Calculated properties

| Crystal | Symmetry | Case | Method | Remark | Result |
|---|---|---|---|---|---|
| BaCu₂O₂ | I4₁/amd, #141 | Fe_Cu | r2SCAN with HSE06 band edges | - | ZPL (h⁺ capture at q = 0) 1.50 eV; relaxation energy for hole capture in charge state 0 0.30 eV; mean phonon energy E_ph for capture of a hole by the 0 charge state 41 meV; Huang–Rhys factor (lower bound) for hole capture in the 0 charge state 7.2; classical nonradiative hole-trapping barrier (defect charge 0 before capture) 1.22 eV; emission maximum assuming radiative hole capture by a center of charge 0 1.20 eV |
| Y₅MgCu₄ | P4/mmm, #123 | (101) surface, terminated by half a layer of YMg, with Y beneath | r2SCAN meta-GGA | - | electron work function 3.3 eV |
| InGaAlSb₃ | Imm2, #44 | Mg_Ga | r2SCAN+rVV10 with HSE06 band edges | - | charge-state transition level (0/−1) referenced to the VBM 0.02 eV; charge-state transition level (0/−1) under the CBM 0.93 eV |
| GdMg₂ | Fd3̄m, #227 | (100) surface, terminated by 2 Mg, with Gd beneath and, on the other side, Gd-terminated, with 2 Mg beneath | r2SCAN meta-GGA | - | avg. surface energy γ_s 0.99 J/m^2; tensile surface stress averaged over both faces and all in-plane directions 0.4 N/m |
| AgAlTeSe | Cc | (110) surface, ending in Te over Al, from the bulk band edges | r2SCAN+rVV10 | - | EA 4.0 eV |
| As2S1.875O1.125 | P21/c | random alloy | HSE06 hybrid DFT | The cell didn't keep the structure that is given, since its atoms moved up to 1.7 Å from their sites and it was strained by 7%, so its values are those of a distorted form | computed electronic band gap E_g with SOC included 3.13 eV |
| α-aluminium | - | single phosphorus impurity atom | r2SCAN meta-GGA | it replaces Al | solution enthalpy referenced to the pure solute element 0.61 eV; dissolution enthalpy under solute-saturated conditions 2.10 eV; volume change ΔV -2.0 Å³ per solute atom; vacancy–solute binding energy at the most strongly binding neighbor site 0.19 eV |
| melilite-type Sr₂MnSi₂O₇ | - | (110) surface, Sr-terminated, with 2 O beneath, from the bulk band edges | r2SCAN+U | - | EA 0.8 eV |
| ordered MgTe₀.₇₅S₀.₂₅ | Pmn2₁, #31 | Al_Mg, Wyckoff site 2a, (x, y, z) = (0, 0.83, 0.45), atomic chemical potentials minimizing the defect formation energy | r2SCAN+rVV10 with HSE06 band edges | - | formation energy for E_F in the middle of the band gap 0.05 eV |
| Ca₉Sn₃O₂ | P3̄m1, #164 | (0001) surface, Ca₃Sn-terminated, with O, Ca₃Sn and O beneath, from the bulk band edges | r2SCAN meta-GGA | - | ionization energy 3.7 eV |
| GaGeO3 | P-31m | Cl on O's site | r2SCAN with HSE06 band edges | - | no. of unpaired electrons for defect charge +1 0.00; no. of unpaired electrons for defect charge 0 1; no. of unpaired electrons for defect charge -1 0.00 |
| CdSiAsP | Cc | As vacancy | r2SCAN with HSE06 band edges | - | full width at half maximum of the emission band at room temperature for electron capture at charge 0 0.26 eV |
| BaZnSnS4 | Fdd2 | S vacancy, site 16b at 0.13 0.46 0.88 | r2SCAN+rVV10 with HSE06 band edges | further charges may be stable | charge-state transition level (+2/+1) referenced to the VBM 0.89 eV; charge-state transition level (+2/+1) under the CBM 2.52 eV; charge-state transition level (+1/0) referenced to the VBM 0.93 eV; charge-state transition level (+1/0) under the CBM 2.48 eV |
| TlEuMo₂O₈ | P4/nnc, #126 | (201) surface, terminated by O (out of Mo₂O₂), with O, half a layer of Mo₂O₂, O, O, TlEu, O, O, O, Mo₂O (out of Mo₂O₂) and O beneath | r2SCAN meta-GGA | - | sphere-integrated magnetic moment of the topmost europium atoms 5.97 Bohr magnetons |
| Bi₆SeO₁₂ | R3̄, #148 | Pb_Bi | HSE06 hybrid DFT | - | charge-state transition level (+1/−1) referenced to the VBM 1.05 eV; charge-state transition level (+1/−1) under the CBM 1.98 eV |
| Ge₃F₈ | P2₁/c, #14 | O_F, reduced coordinates (0.02, 0.56, 0.36), position 4e | r2SCAN+rVV10 with HSE06 band edges | - | ZPL (e⁻ capture at q = 0) 3.50 eV; lattice relaxation energy for electron capture by the 0 charge state 1.70 eV; ⟨ħω⟩ (e⁻ capture, initial q = 0) 56 meV; classical electron capture barrier ΔE_b (initial charge 0) 0.48 eV; peak emission energy E_em for electron capture at charge 0 (if radiative) 1.80 eV; full width at half maximum of the emission band at room temperature for electron capture at charge 0 0.81 eV |
| K₄MgW₃O₁₂ | P1̄, #2 | (010) surface, O-terminated, with K beneath | r2SCAN meta-GGA | - | perpendicular relaxation of the outermost oxygen atoms away from the slab's central plane 0.02 angstrom |
| Cs₂Ac₂ZrSe₆ | C2/m, #12 | F_Se, Wyckoff 8j, x = 0.21, y = 0.15, z = 0.69 | r2SCAN+rVV10 with HSE06 band edges | further charges may be stable | ZPL (h⁺ capture at q = 0) 2.32 eV; relaxation energy for hole capture in charge state 0 0.47 eV; mean phonon energy E_ph for capture of a hole by the 0 charge state 20 meV; Huang–Rhys factor (lower bound) for hole capture in the 0 charge state 23.7; classical nonradiative hole-trapping barrier (defect charge 0 before capture) 1.78 eV; emission maximum assuming radiative hole capture by a center of charge 0 1.84 eV |
| ordered Cd₀.₂₅Zn₀.₇₅O | Pmn2₁, #31 | Cd_Zn, Wyckoff site 4b, x = 0.25, y = 0.34, z = 0.5, growth conditions minimizing the defect formation energy | r2SCAN with HSE06 band edges | - | formation energy for E_F in the middle of the band gap 0.37 eV |
| AlN | P63mc | In migration by the vacancy mechanism, wurtzite, on Al's site, paired with a vacancy of Al, charge -3 | HSE06 hybrid DFT | - | barrier to migration along the (0 0 1) plane 2.42 eV; energy of the highest saddle point for an impurity jump 1.16 eV |
| Ba₂YAlSe₅ | P1̄, #2 | Hᵢ, in the growth regime where the defect forms most readily | r2SCAN+rVV10 with HSE06 band edges | - | formation energy in the +1 charge state with the Fermi level at the valence band maximum 0.17 eV; formation energy in the -1 charge state with the Fermi level at the valence band maximum 3.57 eV |
| dialuminum triselenide | Cc, #9 | F_Se, Wyckoff site 4a, (x, y, z) = (0.14, 0.42, 0.36), atomic chemical potentials minimizing the defect formation energy | r2SCAN+rVV10 with HSE06 band edges | further charges may be stable | formation energy in the +1 charge state with the Fermi level at the valence band maximum -0.48 eV; formation energy in the -1 charge state with the Fermi level at the valence band maximum 3.66 eV |
| ordered Cd₀.₂₅Zn₀.₇₅S | P4̄3m, #215 | (210) surface, terminated by Cd (out of CdZn), with S, half a layer of Zn and S beneath and, on the other side, terminated by half a layer of Zn, with S, Zn (out of CdZn) and S beneath | r2SCAN meta-GGA | - | avg. surface energy γ_s 0.65 J/m^2; tensile surface stress averaged over both faces and all in-plane directions 0.0 N/m |
| Na₃AlP₂ | Ibam, #72 | (121) surface, Na-terminated, with Na and NaAl beneath, from the bulk band edges | HSE06 hybrid DFT | - | EA 1.4 eV |